Calculated properties

Q: What does WC give for K$_2$PdBr$_4$ (space group P4/mmm, tetragonal) (+2% strain applied along the [001] axis) (remark: doubtful)?
A: The orientationally averaged effective hole mass (harmonic average) is 3.565 m_0.